Calculated properties

Calculations on the As_Si-V_Si complex in 4H-SiC (P6_3mc, no. 186) (4H polytype, charge -1, spin 1, on the quasi-cubic site of Si and the quasi-cubic site of Si, about C1 symmetry, nucleus: As with 4 C at 1.82 to 1.95 Å, part of the defect, 4.88 Å from the atom with the most spin) with DD-PBE0 on HSE06 geometries yield a quadrupole coupling eQVzz/h of ⁷⁵As of -80.8 MHz and a net spin on the atom (in its Voronoi cell) of 0.002 electrons.

Calculations on the point defect Ga_As in GaAs (charge -1, spin 1/2, about C3v symmetry, nucleus: As with 4 Ga at 2.45 to 2.46 Å, 4.1 Å from the atom with the most spin, mean of 3 alike) with DD-PBE0 on HSE06 geometries yield a quadrupole coupling eQVzz/h of ⁷⁵As of 15.6 MHz and a net spin on the atom (in its Voronoi cell) of 0.044 electrons.

With PBEsol on HSE06 geometries, we obtain for the point defect As_N in AlN (charge +2, spin 1, about Cs symmetry, nucleus: As with 4 Al at 2.31 to 2.49 Å, part of the defect and with the most spin) a quadrupole coupling eQVzz/h of ⁷⁵As of -254 MHz and a net spin on the atom (in its Voronoi cell) of 0.841 electrons.